Calculated properties

We ran PBEsol on a (100)-oriented surface of NaAuS [Ccc2, no. 37] and found that its specific surface energy is 0.27 J/m². When AgGaGeSiP4 [I-4, no. 82] is calculated with HSE06, the calculated bandgap energy is 1.24 eV. We ran r2SCAN on GdInWO6 [Pna21] and found that its modulus of elasticity in shear is 74 GPa and its Young's modulus (Y) is 192 GPa. When CaThNb2O8 [C2, no. 5] is calculated with r2SCAN with the gap of HSE06, with independent particles, the largest principal static electronic refractive index n(0) is 2.14 and the E_0 (Wemple-DiDomenico model) is 9.0 eV.